First-principles data

Within r²SCAN, Co1 Ge4 Y2 (106) (space group Amm2, No. 38) (no spin) is found to have a surface energy of 1.14 J/m2.
S1 Zr3 (010) (space group Cmcm, No. 63) was studied in r2SCAN+rVV10, where its surface energy equals 1.62 J/m2.
Ca3 N3 V1 (001) (space group Cmcm, No. 63) was studied in r²SCAN, where its surface energy equals 0.95 J/m2.
Within r²SCAN, Nb6 Pd1 Pt1 (221) (space group Pm-3, No. 200) is found to have a surface energy of 2.57 J/m2.
Within r²SCAN, Pt2 Sc1 Si1 (130) (space group Cmcm, No. 63) is found to have a surface energy of 1.59 J/m2.
Within r2SCAN+rVV10, Al2 O1 Sc4 (001) (space group I4/mmm, No. 139) is found to have a surface energy of 0.94 J/m2.
Ba1 Tl8 (332) (space group I4/mmm, No. 139) was studied in r2SCAN+rVV10, where its surface energy equals 0.57 J/m2.
Within r²SCAN, Fe9 Sc2 Th1 (10-11) (space group R-3m, No. 166) is found to have a surface energy of 2.02 J/m2.